DFT results

Task: estimate the r2SCAN result for a V_Si defect in the near-interface region of SiO2-on-Si0.5Ge0.5(001) with Si0.5Ge0.5 pseudomorphically strained to Si (d = 0.6 Å from interface 1 into a-SiO2, first shell 1 Ge / 2 O / 1 Si) (remark: one site in one model; shallow levels aren't counted; its rebonding leaves an atom further out short of a bond).
Answer: stable defect charge at EF − EV = 0, with EV that of Si0.5Ge0.5 -1 e and favored charge state under n-type-limit conditions, EF = EC of Si0.5Ge0.5 -2 e